hybrid DFT (HSE06) gives the (11-20) surface of barium osmium fluoride (BaOsF6) (R-3) (7.5 Å thin film) an ionization potential (IP) of 6.7 eV.
TASK predicts that the (100) surface of Ag2MgSiTe4 (I-42m) (12.6 Å thin film) has an ionization potential (IP) of 5.7 eV.
DFT (r2SCAN) gives the (10-10) surface of Po3Ra2Sr (P-3m1) (8.7 Å thin film) an ionization potential (IP) of 4.4 eV.
DFT-PBEsol gives the (11-20) surface of Br2CsI (R-3m) (12.8 Å thin film) an ionization potential (IP) of 5.8 eV.
DFT (r2SCAN) gives the (11-20) surface of magnesium copper selenide (MgCu2Se2) (R-3m) (15.7 Å thin film) an ionization potential (IP) of 5.0 eV.
MS-B86bl predicts that a freestanding sheet of Bi2I2STe (remark: doubtful) has an ionization potential (IP) of 6.1 eV.
hybrid DFT (HSE06) gives the (110) surface of yttrium nickel fluoride (Y2NiF8) (C2/m) (11.0 Å thin film) an ionization potential (IP) of 7.8 eV.
DFT (LDA) predicts that a freestanding sheet of Mo2SSe5W (Cm) (1-layer slab) (remark: doubtful) has an ionization potential (IP) of 5.7 eV.
hybrid DFT (HSE06) predicts that the (010) surface of AlAsGa2Te3 (Cm) (4.1 Å thin film) has an ionization potential (IP) of 6.0 eV.
DFT (LDA) gives the (010) surface of tin tantalum niobium oxide (SnTaNbO6) (Cm) (3.8 Å thin film) an ionization potential (IP) of 6.8 eV.
DFT (r2SCAN) predicts that the (10-10) surface of MgTiN2 (R-3m) (3.5 Å film) has an ionization potential (IP) of 4.1 eV.
TPSS gives a freestanding sheet of SiTe2 an ionization potential (IP) of 5.2 eV.
DFT (r2SCAN) predicts that the (11-20) surface of ILi2O6Y (R-3) (10.3 Å thin film) has an ionization potential (IP) of 6.8 eV.
DFT (LDA) gives a freestanding sheet of cadmium chloride (CdCl2) (R-3m) (3L) an ionization potential (IP) of 7.8 eV.
WC gives the (100) surface of magnesium cadmium zinc selenide (Mg2CdZnSe4) (I-42m) (11.8 Å thin film) an ionization potential (IP) of 6.0 eV.
hybrid DFT (HSE06) predicts that the (001) surface of α-Gd2S3 (7.5 Å thin film) has an ionization potential (IP) of 7.4 eV.
DFT-PBEsol predicts that the (010) surface of Bi3SbTe6 (P21/m) (8.6 Å film) has an ionization potential (IP) of 4.9 eV.
WC predicts that a Si_As center (site 2 of 2) in a sheet of As2O3 (1-in-8 replacement) (remark: doubtful) has an ionization potential (IP) of 4.7 eV.
optPBE-vdW gives the (010) surface of Al2As3B (Imm2) (5.7 Å thin film) an ionization potential (IP) of 4.7 eV.
HSE12 predicts that a Se_S center in a sheet of In2STe (1-in-9 replacement) (remark: doubtful) has an ionization potential (IP) of 6.3 eV.
hybrid DFT (HSE06) gives the (100) surface of Sc-Ta-Co-Bi compound ScTaCo2Bi2 (Pmn21) (4.3 Å thin film) an ionization potential (IP) of 4.4 eV.
hybrid DFT (HSE06) predicts that the (100) surface of potassium cadmium chloride (K2CdCl4) (C2/m) (22.9 Å thin film) has an ionization potential (IP) of 7.0 eV.
HSE03 predicts that the (11-20) surface of Ag6O6Te (R-3) (10.3 Å thin film) has an ionization potential (IP) of 5.6 eV.
r2SCAN+D4 gives the (100) surface of magnesium cadmium mercury sulfide (MgCd2Hg2S5) (I-4m2) (4.1 Å thin film) an ionization potential (IP) of 6.0 eV.
DFT-PBEsol predicts that the (101) surface of thorium chloride (ThCl4) (I41/a) (11.5 Å thin film) has an ionization potential (IP) of 8.2 eV.
r2SCAN+D3(BJ) predicts that a freestanding sheet of Sb6Se2Te7 (Cm) (1-layer slab) (remark: doubtful) has an ionization potential (IP) of 5.1 eV.
vdW-DF-cx gives the (001) surface of SiSn (P4322) (d_slab = 8.9 Å, hydrogen termination) an ionization potential (IP) of 5.0 eV.
vdW-DF3-opt1 gives a film, in (100) orientation, of barium zirconium nitride (BaZrN2) (~10 Å thick, outermost Ba replaced by Sr) an ionization potential (IP) of 3.1 eV.
HSE06+D3 predicts that a freestanding sheet of SeSi (Cmc21) (1-layer slab) (remark: doubtful) has an ionization potential (IP) of 5.0 eV.
optB86b-vdW predicts that the (110) surface of OSZn2 (I-42d) (8.7 Å thin film) has an ionization potential (IP) of 6.0 eV.
hybrid DFT (HSE06) gives the (11-20) surface of CsPbBiCl6 (P312) (14.6 Å film) an ionization potential (IP) of 7.6 eV.
DFT (r2SCAN) predicts that the (010) surface of mercury indium lead chloride (HgIn2PbCl4) (C2/m) (8.7 Å thin film) has an ionization potential (IP) of 5.4 eV.